First-principles data

α-cristobalite SiO2(101) with 4.9 Cl per nm², etch step (*O)3SiCl + HF(g) + H2O(g) → (*O)2SiClF + *OH + H2O(g) (HF breaking the Si-O back bond, with H2O as the proton's relay), 1.63 nm² cell / r²SCAN+rVV10 / zero-point energy correction to the barrier relative to the adsorbed reactant: 0.04 eV / zero-point energy correction to the TS energy with respect to the isolated reactants: 0.19 eV / zero-point energy correction to the co-adsorption energy of the two reactant molecules: 0.15 eV / change in zero-point energy from isolated reactants to isolated products: 0.11 eV